Computed values

- Pd5Au (Cmmm), (100) face, 7.8-Å-thick slab: r2SCAN+SOC (remark: doubtful: it includes the strain energy of another functional's geometry) surface energy per unit area 1.68 J m-2
- TiMo3Ge7Si (Pm), Ti(Mo)^{0} center (site 3 of 3), 24 atoms/cell: vdW-DF-cx mean density of states in a window of roughly ±0.4 eV centred on EF 0.478 states/eV per atom
- BaAg2Al (R-3m), (10-10) face, 7.9-Å-thick slab: HSE06 work function Φ 3.44 eV
- Ag4Al3 (R3), neutral Ag vacancy (site 2 of 2), 28-atom cell: r2SCAN+rVV10 mean density of states in a window of roughly ±0.4 eV centred on EF 0.287 states/eV per atom
- Hf2PtNiSi2 (R3m): LDA (remark: doubtful: it includes the strain energy of another functional's geometry) E_f -0.94 eV/atom
- Pb2CdSeTe2 (C2/m): TPSS (remark: doubtful: it includes the strain energy of another functional's geometry) E_f -0.41 eV/atom
- Hf2ZrSnSe8 (P2/m): r2SCAN+D3(BJ) mean density of states in a window of roughly ±0.4 eV centred on EF 0.167 states/eV per atom
- NaMoF6 (Fm-3m), (001) face, 12.5-Å-thick slab: optB88-vdW magnetic moment per atom 0.12 μB per atom
- BaY3Ru (P63/mmc), (10-10) face, 6.7-Å-thick slab: HSE06 (remark: doubtful: it includes the strain energy of another functional's geometry) surface energy per unit area 0.54 J m-2
- Cd4ZnSTe4 (R3m), (11-20) face, 4.4-Å-thick slab: r2SCAN electron affinity χ 3.28 eV
- Sn2Sb2Se5 (P-3m1), As(Sb) center, substituted fraction x = 1/8: LDA (remark: doubtful: it includes the strain energy of another functional's geometry) substitution energy 0.46 eV
- Ca4Bi2Sb (I-42d): MS-PBEl mean density of states in a window of roughly ±0.4 eV centred on EF 0.582 states/eV per atom
- Mg3PdCu (Cmcm), Cu(Mg)^{0} center (site 2 of 3), relative to the pure elements, supercell of 30 atoms: OFR2 (remark: doubtful: it includes the strain energy of another functional's geometry) E_form 0.69 eV
- Nb3W4Mo (P4mm): PBEsol (remark: without LO-TO splitting) highest phonon wavenumber at q = 0 (without LO–TO splitting) 261 cm-1
- InGa3N4 (I-42m), (100) surface, 4.6 Å film: HISS (remark: doubtful: it includes the strain energy of another functional's geometry) surface energy per unit area 2.46 J m-2
- RuO3 (P6322), (11-20) surface, 4.7 Å film: r2SCAN surface energy per unit area 0.71 J m-2